First-principles data

r²SCAN+rVV10 run on BSnTi3 (Pm-3m, cubic) finished: ΔHf = -0.55 eV atom⁻¹